Calculated properties

| formula | system | theory | average Si-Si bond length to the surface before the kick [Å] | pre-kick Si-I bond length in the group [Å] | group Bader charge q_Bader before recoil [e] |
|---|---|---|---|---|---|
| H-passivated Si(111) (one H per top-layer Si) after substitution of I for H at 2.6 nm⁻² | recoil ejection of SiI from the surface, T = 0 K, supercell area 1.15 nm², outward normal recoil of the whole SiI species, with its Si atom 2.48 Å deeper than the topmost atom and 3 Si–Si bonds to the surface | DFT (r2SCAN) | 2.34 | 2.48 | -0.32 |